Crystal, Space group, Case, Functional, Remark, Result
CrPb, No. 4, -, MACE-MPA-0 (machine-learned potential), doubtful, formation enthalpy 0.66 eV per atom
ScRh4In3, No. 47, [010] axis strained uniaxially by -1.5%, MS-B86bl, -, theoretical band gap 0.00 eV